| Crystal | Symmetry | Method | Shear modulus μ [GPa] | E [GPa] | Poisson's ratio σ | Crystal density [g cm⁻³] | Bulk modulus B [GPa] | Universal elastic anisotropy (AU) |
|---|---|---|---|---|---|---|---|---|
| CaRhIrGa2 | I-4m2 | DFT (r2SCAN) | 44.2 | 117 | 0.32 | 8.69 | 109 | 0.28 |